Calculations on a (110) film of ScAuZnAl (≈9 Å thick, Zn → Cd substitution at the outermost Zn sites) with DFT-HSE06 yield an E<sub>vac</sub> − E<sub>F</sub> of 4.13 eV.